compound & case & functional & Si-Cl distance at the transition state (a bond that the reaction forms) [Å] & O-Cl distance at the transition state (a bond that the reaction forms) [Å] & Cl-Cl distance at the transition state (a bond that the reaction breaks) [Å] & Si-O distance at the transition state (a bond that the reaction breaks) [Å] \\
\hline
dehydroxylated α-quartz SiO2(0001) with siloxane bridges & etch step (*O)SiF3 + Cl2(g) → *OCl + SiClF3(g) (Cl2 breaking the last Si-O back bond; once the site has reacted with 3 HF), 1.44 nm² cell & r²SCAN+rVV10 & 3.07 & 1.96 & 2.22 & 2.76 \\